Computed values

tetragonal Y3MnO (P4/mbm, #127) was studied in LAK, where its net spin moment equals 0.7 μB per atom.
Within rMS-RPBEl, tetragonal TmMn2Ge2 (I4/mmm, #139) (biaxially strained by +1.5% in the (110) plane) is found to have a net spin moment of 1.2 μB per atom.
cubic double perovskite Ba2GdNbO6 was studied in r²SCAN+SOC, where its net spin moment equals 0.7 μB per atom.
CoNi2Hg (P4/mmm) (on the lattice of CoNi2Zn) was studied in DFT (PBEsol), where its net spin moment equals 0.6 μB per atom.
trigonal LiCrTe2 (P-3m1, #164) was studied in TPSS, where its net spin moment equals 0.8 μB per atom.
Within TASK, hexagonal Co12Ag3Pd (P-6m2, #187) is found to have a net spin moment of 1.4 μB per atom.
orthorhombic PtCo2PdNi4 (Pmmm, #47) (-1% axial strain in the [100] direction) was studied in MS-PBEl (remark: doubtful: the cells may be in different spin or electronic states, so their differences needn't come from the stated change), where its net spin moment equals 0.9 μB per atom.
tetragonal Fe6Cu3PdNi2 (P4/mmm, #123) (biaxially strained by -0.75% in the (001) plane) was studied in HSE06 hybrid DFT, where its net spin moment equals 1.7 μB per atom.
rhombohedral CuZrF6 (R-3, #148) was studied in HSE06+D3(BJ), where its net spin moment equals 0.1 μB per atom.
tetragonal Fe4IrCoSi2 (P-4m2, #115) was studied in TM, where its net spin moment equals 1.2 μB per atom.
Fe2CoPd9 (P4/mmm) (+4.5% shear strain between [001] and [100]) was studied in optPBE-vdW, where its net spin moment equals 1.0 μB per atom.
monoclinic Ag3CrF7 (Cm, #8) (cell parameters taken from Ag3TiF7) was studied in r2SCAN meta-GGA, where its net spin moment equals 0.2 μB per atom.
Within DFT (PBEsol), EuCuSCl (P4/nmm) is found to have a net spin moment of 1.7 μB per atom.
Within WC, tetragonal PuIn3 (P4/mmm, #123) (remark: not the ground state) is found to have a net spin moment of 0.0 μB per atom.
orthorhombic Ba2Ni3O5 (Immm, #71) (cell parameters taken from Ba2Cu3O5) was studied in DFT (PBEsol) (remark: doubtful: two programs disagree under PBEsol), where its net spin moment equals 0.2 μB per atom.
Within LDA (VWN)+U, trigonal Rb2CuCrCl6 (P-3m1, #164) (ferromagnetic alignment) is found to have a net spin moment of 0.3 μB per atom.